Within r2SCAN+rVV10, Ba<sub>2</sub>AcAu<sub>3</sub>Si<sub>3</sub> in #38 is found to have a volume of 26 Å³/atom. Na2Sr2Ti4VSi2O16(PO4) in P1 was studied in DFT (r2SCAN) (remark: without LO-TO splitting), where its top optical phonon equals 1031 cm-1. Within DFT (r2SCAN), ZrRuSi in P-62m is found to have a net moment of 0.0 μB/atom. Within hybrid DFT (HSE06), tantalum borate (TaBO<sub>4</sub>) in #88 is found to have a computed band gap of 4.8 eV. In experiments on InSe (rhombohedral, R3m), the formation enthalpy is -118 kJ/mol (298 K). Within r2SCAN+rVV10, monoclinic InSe in C2/m is found to have an energy of formation of -0.6 eV/atom. Within DFT (PBE), ScTcB2 in Amm2 is found to have a net moment of 0.0 μB/atom. Within hybrid DFT (HSE06), KCaH3 in Pnma is found to have a computed least direct gap of 4.54 eV. Within DFT (r2SCAN), LaZn<sub>5</sub> in #191 is found to have a highest vibration at Γ, without the longitudinal shift of 218 cm⁻¹, a lowest optical vibration of 91 cm⁻¹ and a frequency of La in step with its own copies of 112 cm⁻¹. CaY<sub>5</sub>Cu<sub>2</sub>Zn<sub>2</sub> in #123 was studied in a learned potential, which relaxed it where DFT didn't, where its volume, as a learned potential alone relaxes it equals 24.60 Å³ per atom, its formation energy, as a learned potential alone relaxes it equals -0.203 eV per atom and its energy above rivals, as a learned potential alone relaxes it equals 47 meV per atom. Within DFT-LDA, L12 Pt3Sn in Pm-3m is found to have a computed band gap of 0.0 eV. Within DFT (r2SCAN), InTe in Pm-3m is found to have a net moment of 0.0 μB/atom. Tl<sub>2</sub>HgS<sub>2</sub> in #55 was studied in hybrid DFT (HSE06), where its computed least direct gap equals 1.42 eV. Within DFT (PBEsol), TiMoB<sub>4</sub> in #71 is found to have a volume of 8 Å³/atom. Within hybrid DFT (HSE06), TiO(SeO<sub>3</sub>) in #14 is found to have a computed least direct gap of 3.98 eV. Ti<sub>2</sub>NCl<sub>2</sub> in #166 was studied in DFT (r2SCAN), where its spin polarisation of the current, negative for the minority spin equals 0.0 %, its lowest plasma frequency of any direction equals 0.50 eV, its highest plasma frequency of any direction equals 4.35 eV, its resistivity times mean free path equals 19.6 10⁻¹⁶ Ω m², its resistivity times mean free path, along the best axis equals 13.2 10⁻¹⁶ Ω m² and its root-mean-square Fermi velocity equals 4.98 10⁵ m/s. YbClF in #129 was studied in DFT (r2SCAN), where its volume equals 17 Å³/atom.